Simulation summary

Crystal  Space group  Case  Method  Remark  Result
(11-20) AlInBP3 surface  P3m1  5.6 Å slab  r²SCAN+D4  doubtful: it includes the strain energy of another functional's geometry  E_surf 0.57 J m-2
InAlScYN4  Cm  oxygen-for-nitrogen substitution (O(N)) (next to 2 Al, 1 In, 1 Sc and 2 Y), 1 of 16 replaced  DFT (LDA)  doubtful: it includes the strain energy of another functional's geometry  substitution energy -2.22 eV
(001) SrGeN2 surface  P2_1/c  13.1 Å slab  DFT (r2SCAN)  -  electron affinity (EA) 1.48 eV
Ge9C  Cm  neutral hydrogen interstitial (H(i)), 30-atom host supercell  HSE03  -  density of states within about 0.4 eV of the Fermi energy 0.102 states/eV per atom
K2SeSO8  P1  -  DFT-PBEsol  -  mean clamped-ion dielectric constant 2.429; directionally averaged long-wavelength refractive index 1.559
Pt2Cu  -  (0001) film, about 13 Å thick, with Ni for the outermost Pt  HSE12  -  calculated bandgap 0.00 eV
AlInCu2S2Se2  C2  -  hybrid DFT (HSE06)  -  cell length a 7.884 Å; cell parameter along the b axis 11.10 Å; cell parameter along the c axis 5.594 Å; density 4.707 g/cm^3; avg. NN distance rNN 2.350 Å; average distance from In to its 4 nearest neighbors 2.533 Å
YScCSe  R3m  (11-20) surface, 8.9 Å film  hybrid DFT (HSE06)  -  electron affinity (EA) 2.95 eV